DFT results

Calculations on the carbon–chromium complex (C(Si)–Cr(i)) in Si (charge 0, spin 2, about Cs symmetry, nucleus: Si with 4 Si at 2.31 to 2.39 Å and 1 Cr at 2.57 Å, 2.57 Å from the atom with the most spin) with r2SCAN on HSE06 geometries yield a net spin on the atom (in its Voronoi cell) of 0.035 electrons.